* F-terminated m-HfO2(-111) (18.3 F nm⁻²), surface Hf atom (bonded to 3 O and 4 F, and to F of the adsorbate; 2.2 Å below the adsorbate-free surface's top heavy atom) beside intact adsorbed hexafluorobutadiene, adsorbed at an areal density of 0.76/nm²: r²SCAN on r²SCAN+rVV10 geometries (remark: the surface is metastable, as it has a lower form) Bader charge of Hf (ground state) 2.71 e
* ScAl (Pm-3m), Hf on Sc's site: DFT-r2SCAN Bader charge of Hf 0.58 e, magnetic moment of Hf 0 μB, relaxation volume -1.9 Å³, shortest Hf-Al distance 2.91 Å, shortest Hf-Sc distance 3.35 Å